Formula, Space group, Case, Method, Remark, Surface energy [J/m2]
TaMn₅Al₄(101), P4/mmm, d_slab = 11.7 Å, DFT-PBEsol, -, 2.5
YZr₂N₃(001), I4/mmm, d_slab = 7.0 Å, TM, doubtful: it includes the strain energy of another functional's geometry, 1.9
ordered Hf₀.₅Ti₁.₅Cu(110), P4mm, d_slab = 4.2 Å, r2SCAN+SOC, doubtful: it includes the strain energy of another functional's geometry, 2.0
ordered Cd₀.₆Zn₀.₄Se₀.₂Te₀.₈(11-20), R3m, d_slab = 6.6 Å, DFT-PBEsol, -, 0.3